Computed values

At the rVV10 level, ReMoTiS6 (Cm) (remark: without LO-TO splitting) shows a highest optical phonon frequency at Γ of 402 cm^-1.
At the r2SCAN meta-GGA level, LuLiC2O6 (R-3) (+2.4% strain applied along the [0001] axis) (remark: without LO-TO splitting) shows a highest optical phonon frequency at Γ of 1444 cm^-1.
At the GGA-PBEsol level, RuMnSrP2 (I-4m2) (remark: not the ground state; without LO-TO splitting) shows a highest optical phonon frequency at Γ of 414 cm^-1.
At the PET-OMat-S (machine-learned potential) level, half-Heusler PbPtHf (remark: without LO-TO splitting) shows a highest optical phonon frequency at Γ of 145 cm^-1.
At the PET-OMAD-S (machine-learned potential) level, Al (Cmcm) (remark: without LO-TO splitting) shows a highest optical phonon frequency at Γ of 344 cm^-1.
According to GGA-PBEsol, YCsS2O8 (P-3m1) (remark: without LO-TO splitting) has a highest optical phonon frequency at Γ of 1260 cm^-1.
According to GGA-PBEsol, monoclinic NiP2 (+3% isotropic strain within the (010) plane) (remark: without LO-TO splitting) has a highest optical phonon frequency at Γ of 436 cm^-1.
According to rVV10, BiCaSbF8 (Cm) (remark: without LO-TO splitting) has a highest optical phonon frequency at Γ of 552 cm^-1.
At the PET-MAD-S 1.6 (machine-learned potential) level, AlCuMg (I4mm) (remark: without LO-TO splitting) shows a highest optical phonon frequency at Γ of 300 cm^-1.
According to r2SCAN meta-GGA, ordered Cd0.4Zn0.6O (Cm) (+2.4% strain applied along the [100] axis) (remark: without LO-TO splitting) has a highest optical phonon frequency at Γ of 538 cm^-1.
At the PET-MAD-S 1.6 (machine-learned potential) level, Tl2ZnGeS4 (I-42m) (remark: without LO-TO splitting) shows a highest optical phonon frequency at Γ of 385 cm^-1.
At the r2SCAN meta-GGA level, VMoCr2N4 (P3m1) (+2.4% isotropic strain within the (0001) plane) (remark: without LO-TO splitting) shows a highest optical phonon frequency at Γ of 620 cm^-1.